First-principles data

formula	case	functional	remark	result
β-Si3N4 (0001) facet functionalized with NH2 at 6.0/nm² and NH at 6.0/nm²	surface N atom (bonded to H and Si, and to Hf of the adsorbate; accepting an H bond from N, donating an H bond to N; 0.1 Å above the adsorbate-free surface's top heavy atom) beside the adsorbed product of the step N-Hf(C5H5)(NMe2)2* + N2H4 → N-Hf(C5H5)(NMe2)(NHNH2)* + HNMe2 (earlier: HfCp(NMe2)3 binds at N-H and loses NMe2 as HNMe2), 0.67 nm⁻² coverage	r2SCAN+rVV10	the product may have lower forms	d(N–H) 1.02 Å; d(N–Si) 1.71 Å; N–Hf(ads) bond length 2.08 Å; acceptor···H separation in the H bond accepted from N–H 2.37 Å; H-bond distance between its own H and the accepting N atom 2.09 Å
clean (100) surface of silicon with p(2×2) ordering of buckled dimers	N atom (bonded to 2 H and C, and to Si of the surface) of intact adsorbed MeNH2, 0.85 nm⁻² coverage	r2SCAN+rVV10	-	d(N–H) 1.02 Å; d(N–C) 1.49 Å; adsorbate–surface N–Si bond length 1.93 Å; z − z(top heavy atom of the adsorbate-free surface) 1.3 Å
Ru(0001)-(2×2) with 0.25 ML of O in hcp sites	N atom (bonded to H and 2 C) of intact adsorbed imidazole, 0.99 nm⁻² coverage	r2SCAN+rVV10	-	d(N–H) 1.00 Å; minimum N–C bond length 1.34 Å; max. N-C bond distance 1.37 Å; z − z(top heavy atom of the adsorbate-free surface) 3.0 Å
OH-terminated amorphous SiO2 (4.1 OH nm⁻²)	N atom (in a molecule with no bond to the surface; bonded to 2 H and C; accepting an H bond from O) of intact adsorbed (3-aminopropyl)triethoxysilane, 0.69 nm⁻² coverage	r2SCAN+rVV10	one small patch, and a learned potential made the glass; the surface is metastable, as it has a lower form	d(N–H) 1.02 Å; d(N–C) 1.47 Å; acceptor···H separation in the H bond accepted from O–H 1.51 Å; z − z(top heavy atom of the adsorbate-free surface) -0.4 Å